Simulation summary

With DFT-r2SCAN, we obtain for A15 Mo3Ga (221) a work function φ of 4.17 eV. With DFT-r2SCAN, we obtain for cubic Li3Au13 (100) (Im-3m, #229) a surface energy σ of 1.03 J/m^2. With Boltzmann equation in r2SCAN, we obtain for monoclinic Li2MnV(PO4)2 (P21/m, #11) a ratio of coherence conductivity κ_c to total lattice thermal conductivity κ_L at room temperature (BTE with the r2SCAN functional) of 18.85 % and a r2SCAN Boltzmann-equation mean phonon linewidth relative to frequency at room temperature of 6.11 %. With r2SCAN+rVV10, we obtain for orthorhombic Er4GaTe3 (Cmmm, #65) a D_calc of 8.45 g/cm^3, an energy above the convex hull of competing phases of 13 meV/atom and a density of states at the Fermi energy of 0.30 per eV per atom. With Boltzmann equation in r2SCAN, we obtain for tetragonal BeGeP2 (I-42d, #122) a ratio of coherence conductivity κ_c to total lattice thermal conductivity κ_L at room temperature (BTE with the r2SCAN functional) of 0.00 %, a r2SCAN Boltzmann-transport lattice thermal conductivity anisotropy (highest/lowest direction) at room temperature of 1.05, a smallest eigenvalue of the κ_L tensor at room temperature (r2SCAN-BTE) of 66.38 W/mK, a r2SCAN Boltzmann-equation mean phonon linewidth relative to frequency at room temperature of 0.20 % and a κ_l,avg at room temperature (r²SCAN) of 67.59 W/mK. With r2SCAN+rVV10, we obtain for orthorhombic ErAsSe (Pnma, #62) a Λ at κ_cum/κ_L = 0.5 (r2SCAN phonon BTE, 300 K) of 19.3 nm and a τ_4ph⁻¹/τ_tot⁻¹ for heat-carrying modes (r2SCAN-BTE, T = 300 K) of 8.5 %. Calculations on tetragonal AgIn2AsS2 (I-4m2, #119) with TASK yield a calculated band gap of 0.99 eV. With DFT-r2SCAN, we obtain for CaMgCu10 (Pmmm) a formation enthalpy of -0.06 eV/atom. Calculations on cubic Nd3Cu3Sb4 (I-43d, #220) (gap: HSE06, wavelength: 589, thickness: 500) with r2SCAN with independent particles and HSE06's gap, where absorption reaches 1 per μm (remark: by direct transitions alone, 0.27 eV above the indirect gap) yield an optical absorption edge taken at α = 1 μm⁻¹ of 0.71 eV. Calculations on tetragonal ordered Mg0.875Hg0.0625Zn0.0625O (P4/mmm, #123) (temperature: 300, grain: 20) with Boltzmann equation in PBEsol yield an average phonon thermal conductivity at room temperature from Boltzmann transport with the PBEsol functional of 7.35 W/mK, an average phonon linewidth-to-frequency ratio at room temperature from the Boltzmann transport equation with PBEsol of 1.84 % and a κ_l,avg (300 K, grain size 20 nm, BTE/PBEsol) of 3.79 W/mK. With DFT-r2SCAN, we obtain for orthorhombic CoNiCuGe2 (Pmma, #51) a shear elastic modulus of 82 GPa and a Young's modulus of 209 GPa. With DFT-r2SCAN, we obtain for CdAlSbSe (I212121) a r2SCAN electronic dielectric constant of 8.41. Calculations on marcasite-type iron diphosphide (Pnnm, #58) with DFT-r2SCAN yield an average volume per atom of 12.6 Å3/atom. Calculations on NdRh6Sb4 (P-6m2) (gap: HSE06) with r2SCAN+rVV10, with independent particles yield a film thickness required to reach an optical density of 3 at 193 nm of 54 nm, a 193 nm refractive index (RI) of the film of 1.93 and a film extinction coefficient at 193 nm of 1.95. With r2SCAN+D4, we obtain for hexagonal arsenic pentafluoride (P63/mmc, #194) a compression modulus of 13 GPa. Calculations on orthorhombic Ta3O7F (100) (Cmmm, #65) with DFT-r2SCAN yield a VBM depth below vacuum of 7.45 eV. Calculations on orthorhombic Ba3Pd6In5 (Immm, #71) with PBEsol with the coupling to phonons, with spin-orbit coupling yield a γ (with SOC) of 26.65 mJ/(mol K²). Calculations on monoclinic CuSn2As3 (Cc, #9) with DFT-PBEsol yield a calculated band gap of 0.00 eV. Calculations on hexagonal PaZnGa (10-12) (P63/mmc, #194) with DFT-r2SCAN yield a surface energy σ of 1.38 J/m^2. With DFT-r2SCAN, we obtain for monoclinic Ag2HgSiSe2S2 (C2, #5) a calculated E_g^dir of 0.81 eV. Calculations on tetragonal Fe2Ni9Sb (P4/mmm, #123) with r2SCAN+DMFT at 600 K with a fixed double counting yield a relative change in resistivity for a tenfold reduction in the assumed scattering rate of 14 %, a thermoelectric power factor S²σ of the paramagnetic phase at 600 K from DMFT of 0.8 μW/(cm K²) and a paramagnetic-state electron thermal conductivity at 600 K from dynamical mean-field theory of 15.3 W/mK. With G0W0's levels and their symmetry (from r2SCAN, with HSE06's spin-orbit coupling), we obtain for PtO (P42/mmc) (start: r²SCAN) a G0W0 class margin of 0.35 eV and an E_inv (G0W0, negative for inverted bands) of 0.35 eV. Calculations on orthorhombic Th3WN6 (Cmc21, #36) with TASK yield a calculated smallest vertical gap minus fundamental gap at the TASK level of 0.14 eV. With perturbation theory (r2SCAN), we obtain for ullmannite-type BiIrTe a high-frequency dielectric constant ε_∞ used in the AMSET calculation of 23.4. With DFT-r2SCAN, we obtain for scheelite-type SrZnF4 a magnetic moment per atom of 0.00 Bohr magnetons per atom. Calculations on orthorhombic Y4Co3Cu (Pmm2, #25) with DFT-PBEsol yield a formation enthalpy of -0.18 eV/atom. Calculations on Sb2OSe2 (C2/m) with DFT-HSE06 yield an assured DOS mass m_d* for electrons from HSE06 of 1.14 m_0, a min[E_CB2(k) − E_CB1(k)] for k near the CBM (HSE06, up to 5 eV) of 0.61 eV and an in-plane averaged m_e* (HSE06) of 2.07 m_0. With Boltzmann equation in the hybrid HSE06, we obtain for rhombohedral NiPtF6 (R-3, #148) (temperature: 300) (remark: without scattering by spins) an average lattice thermal conductivity at room temperature from the Boltzmann transport equation (HSE06) of 9.57 W/mK, a lowest directional lattice thermal conductivity at room temperature from the Boltzmann transport equation with HSE06 of 8.29 W/mK and a κ_ph anisotropy ratio (max/min, 300 K, HSE06-BTE) of 1.46. Calculations on tetragonal La2Mn3FeSi4 (P-4m2, #115) with DFT-r2SCAN yield a compression modulus of 92 GPa. With DFT-r2SCAN, we obtain for orthorhombic Sc3RuB7 (Cmcm, #63) a magnetic moment per atom of 0.00 Bohr magnetons per atom. Calculations on Bi2O2(SO3) (Pc) with DFT-r2SCAN yield a shear elastic modulus of 18 GPa and a Young's modulus of 46 GPa. Calculations on rhombohedral KDyS2 (R-3m, #166) with Boltzmann equation in r2SCAN yield a ratio of coherence conductivity κ_c to total lattice thermal conductivity κ_L at room temperature (BTE with the r2SCAN functional) of 1.67 %, a r2SCAN Boltzmann-transport lattice thermal conductivity anisotropy (highest/lowest direction) at room temperature of 2.19, a minimum over directions of the r2SCAN lattice thermal conductivity (LTC) at room temperature of 2.58 W/mK, a r2SCAN Boltzmann-equation mean phonon linewidth relative to frequency at room temperature of 1.70 % and a lattice thermal conductivity (κ_xx + κ_yy + κ_zz)/3 at room temperature (r2SCAN, BTE) of 4.63 W/mK.